DFT results

| compound | symmetry | case | theory | remark | result |
|---|---|---|---|---|---|
| orthorhombic HfWCo | Fmmm, no. 69 | biaxially strained by +1.5% in the (100) plane | DFT (PBEsol) | - | maximum first-shell Co–neighbour separation r_max 2.625 Å; (100) out-of-plane strain -1.307 % |
| rhombohedral MnSnO3 | R3c, no. 161 | - | DFT (PBE) | not the ground state; doubtful | density of states N(E) averaged over approximately E_F ± 0.4 eV 0.097 states/eV per atom; electron spin polarization in an energy window around E_F 71.53 % |
| orthorhombic Pb2ZrRuO6 | Amm2, no. 38 | - | DFT (PBEsol) | - | magnetization M 0.14 Bohr magnetons per atom |
| rhombohedral IrAl5 | R-3c, no. 167 | (0001) biaxial strain, ε_∥ = +1.6%, ε_⊥ = 0 | DFT (PBEsol) | - | average nearest-neighbor distance 2.723 Å; shortest Ir nearest-neighbour distance 2.742 Å; maximum first-shell Ir–neighbour separation r_max 2.838 Å |
| monoclinic Y2GeHfO7 | Cm, no. 8 | - | DFT (PBE) | - | CBM effective mass 0.49 m_e |
| In5Sn | R32 | -1% biaxial strain in the (0001) plane | r²SCAN+rVV10+SOC | doubtful: the k-mesh, or the interpolation on it, may be too coarse | density of states N(E) averaged over approximately E_F ± 0.2 eV 0.486 states/eV per atom |
| orthorhombic NbRuCuAl | Pmmm, no. 47 | biaxially strained by +2.4% in the (001) plane | r2SCAN meta-GGA | - | density of states N(E) averaged over approximately E_F ± 0.2 eV 0.475 states/eV per atom; Fermi velocity averaged over the Fermi surface 5.224 10⁵ m/s; E_strain 20.65 meV per atom; avg. in-plane stress (+ = tension) 9.204 GPa |
| YScIn2O6 | R3 | - | DFT-LDA | doubtful: it includes the strain energy of another functional's geometry | ΔH_f -2.83 eV/atom |
| monoclinic HfTi2O6 | C2, no. 5 | - | DFT (PBE) | - | ΔH_f -3.10 eV/atom |
| Hf2Si3C5 | P3m1 | - | GLLB-SC | doubtful | directionally averaged hole effective mass (harmonic mean) 2.107 m_e |
| hexagonal TaWS2Se2 | P-6m2, no. 187 | - | vdW-DF-cx | - | density of states N(E) averaged over approximately E_F ± 0.2 eV 0.449 states/eV per atom |
| orthorhombic MoZrN2 | Pnnm, no. 58 | at the lattice parameters of MoRuN2 | WC | - | theoretical energy gap 0.00 eV |
| orthorhombic Fe3CoPt3Ni5 | Pmmm, no. 47 | - | revPBE | doubtful: it includes the strain energy of another functional's geometry | ΔH_f -0.12 eV/atom |
| cubic Mg2Mn6Pt4Si | Fd-3m, no. 227 | - | DFT (PBE) | - | unit cell dimension a 12.25 Å |
| alpha-Bi2Pd | - | initially C2/m | PBE+D3(BJ) | - | density of states N(E) averaged over approximately E_F ± 0.2 eV 0.372 states/eV per atom |
| rhombohedral Hf3Ni4 | R-3, no. 148 | - | PET-OMat-S (machine-learned potential) | without LO-TO splitting | highest optical phonon frequency at Γ 207 cm⁻¹ |